* Co₄CaCsP₄ in P4/mmm, tetragonal: r²SCAN volumetric mass density 5.03 g/cc, formation energy ΔEcp relative to the most competing phases 22 meV/atom, cohesive energy 4.21 eV per atom, DOS(EF) 0.45 per eV per atom
* LiGeSbSe₃ in P3m1, trigonal: HSE theoretical band gap 1.0 eV
* Zn7Be8IrS16 in P1: r²SCAN (remark: the magnetic order is undecided) net spin moment 0.1 Bohr magnetons per atom
* ordered Mg₀.₇₅Cd₀.₂₅S in P-43m, cubic, Ag-on-Mg substitution (Ag_Mg): the study of a defect (r2SCAN, against HSE06's band edges, with one trapped carrier's self-interaction removed) defect formation enthalpy at mid-gap EF under the growth conditions most favourable to the defect 0.57 eV